Pca2_1 HfO₂:Sn with 3.12% Sn on the cation sublattice and 1.56% uncompensated O vacancies on the O sublattice (unstressed, a single quasi-random Hf₃₁SnO₆₃ supercell, uniform P reversal in which polar and spacer layers trade places) was studied in DFT-PBEsol (remark: the same calculation in r2SCAN+rVV10 missed its lab check; another path to the same state is lower; real films switch at far lower fields), where its intrinsic coercive field from the path's steepest slope (forward) equals 15.7 MV/cm and its intrinsic coercive field from the path's steepest slope (backward) equals 13.4 MV/cm. Within DFT-PBEsol, the band of the symmetric N-H stretch of weakly hydrogen-bonded NH2 bonded to Si (one mode per cell) at the reacting site after the step N-H* + HfCp(NMe2)3 → N-Hf(C5H5)(NMe2)2* + HNMe2 on β-Si₃N₄(0001) with surface densities of 6.0 nm⁻² for NH₂ and 6.0 nm⁻² for NH (supercell cross-section 1.5 nm²) (remark: such values missed their lab check in r2SCAN+rVV10; the product may have lower forms) is found to have a harmonic wavenumber of 3383 cm-1. Within r²SCAN+rVV10//rev-vdW-DF2, the reaction CH3C(CH3)(O)NC(CH3)N* → CH3C(CH3)NC(CH3)N* + O* on Cu(111) (remark: the same calculation in rev-vdW-DF2 missed its lab check) is found to have an activation barrier from the adsorbed reactant of 0.78 eV. Within ωB97X-D3(BJ), the transition state of the gas-phase protolysis Rh(acac)3 + HCl → Rh(acac)2Cl + Hacac (singlet path; Hacac: acetylacetone (enol), acac: acetylacetonate) is found to have a Rh-O distance (breaking bond) of 2.08 Å, a Rh-O Mayer bond order (breaking bond) of 0.56, a H-Cl distance (breaking bond) of 1.76 Å, a H-Cl Mayer bond order (breaking bond) of 0.33, a Rh-Cl distance (forming bond) of 3.08 Å and a Rh-Cl Mayer bond order (forming bond) of 0.30.